[LDA (VASP, on a learned potential's structure, mesh ang: 32)] a Σ3(111) grain boundary in Mo with O in hole 1, in a 2-fold cell: energy of segregation per defect = -2.56 eV
[r²SCAN (our DFT code, on a learned potential's structure, coarse mesh)] Σ5(310) molybdenum grain boundary with the atom at its most crowded site removed: energy of segregation per defect = -3.09 eV, GB energy = 1.86 J/m²
[r2SCAN] a Σ27(115) grain boundary in Cu, second form, with S in hole 1: energy of segregation per defect = -0.23 eV, GB expansion eGB = 1.01 Å
[r²SCAN (our DFT code, on a learned potential's structure, mesh ang: 32)] a (20-23) grain boundary in Ru with O in hole 1 and O in hole 3: energy of segregation per defect = -1.54 eV
[r2SCAN] (101̄1) Ru GB with C solute in interstitial void 1: energy of segregation per defect = -0.665 eV, GB energy = -0.237 J/m², GB expansion eGB = 0.464 Å, specific GB resistivity γ = 0.668 fΩ m²
[r2SCAN] (213̄0) Ru GB with S solute in interstitial void 1: energy of segregation per defect = -2.77 eV, GB energy = 0.42 J/m², GB expansion eGB = 0.578 Å, specific GB resistivity γ = 0.871 fΩ m²
[r2SCAN] Σ19(331) grain boundary in Ir with P at interstitial site 1: energy of segregation per defect = -2.23 eV, GB energy = -0.79 J/m², GB expansion eGB = 0.784 Å
[r²SCAN (our DFT code, on a learned potential's structure, mesh ang: 32)] a Σ5(210) grain boundary in Mo with S in hole 2 and its roomy atom taken out: energy of segregation per defect = -3.07 eV
[r²SCAN (our DFT code, on a learned potential's structure, grain ang: 16, mesh ang: 24, relaxed ang: 11)] Σ19(331) grain boundary in Ir with O at interstitial site 1: energy of segregation per defect = -1.81 eV, GB energy = -0.26 J/m²
[r²SCAN (our DFT code, on a learned potential's structure, mesh ang: 32)] a Σ11(113) grain boundary in Cu with O in hole 1: energy of segregation per defect = -0.59 eV
[r²SCAN (our DFT code, on a learned potential's structure, grain ang: 16, mesh ang: 32, relaxed ang: 10)] tungsten Σ5(100) twist boundary with interstitial nitrogen at site 2: energy of segregation per defect = -3.27 eV, GB energy = 2.01 J/m²
[r²SCAN (VASP, on a learned potential's structure, cutoff ev: 450, mesh ang: 32)] Cu Σ5(310) GB + C_i (site 1) + O_Cu (loose site): energy of segregation per defect = -0.71 eV, GB energy = -0.16 J/m²
[r²SCAN (our DFT code, mesh ang: 32)] Σ = 5 (100) twist boundary in cobalt with fluorine occupying interstice 3, nitrogen replacing the host atom at the most open site and boron replacing that at the most compressed site: energy of segregation per defect = -1.31 eV
[r²SCAN (VASP, on a learned potential's structure, cutoff ev: 450, mesh ang: 32, semicore: True)] (112̄3) Ru GB with P solute in interstitial void 2: energy of segregation per defect = -1.90 eV